Computed values

Compound; Symmetry; System; Theory; Result
TaNbC2; No. 129; -; r2SCAN-L; average DOS within approximately ±0.4 eV of the Fermi level 0.343 states/eV per atom
Co2HfSi2; No. 139; Ge on the Co site (Ge(Co)), 1 in 10; HISS; average DOS within approximately ±0.4 eV of the Fermi level 0.289 states/eV per atom
SnPt4Se10; No. 164; S on the Se site (S(Se)) (site 5 of 5), 10% S; optB88-vdW; average DOS within approximately ±0.4 eV of the Fermi level 0.186 states/eV per atom
CaMg6Cu6; No. 12; Fe on the Cu site (Fe(Cu)) (site 2 of 2), 1 in 12; HSEsol; "average DOS within approximately ±0.4 eV of the Fermi level 0.332 states/eV per atom; spin polarisation near the Fermi level 0.16 %; net spin magnetisation per cell 2.725 Bohr magnetons; maximum site-projected spin moment 3.113 Bohr magnetons"